Crystal	System	Theory	Remark	Result
Co substituting for Ni at the Σ11 (113)[1-10] symmetric tilt grain boundary in fluorite NiSi2	one solute atom per 0.72 nm²	PBEsol	not checked against measurements	minimum segregation energy over all sites, relative to a substitutional site in bulk NiSi2 (negative if bound) 0.19 eV
P_Ni at the NiSi2(111) (Si-terminated)/TiN(111) (Ti-terminated) coincidence interface	substitutional solute on the Ni sublattice at 0.7 Å from the interfacial plane, 0.88 nm² per solute, 7:12 supercell matching, rotation 10.9°, in-plane strain in TiN of -2.8% and -2.8%	r²SCAN	not checked against measurements; an idealized interface, with no sites tried inside the TiN	solute segregation energy, referenced to a substitutional site in bulk NiSi2 (negative values favour segregation) -1.18 eV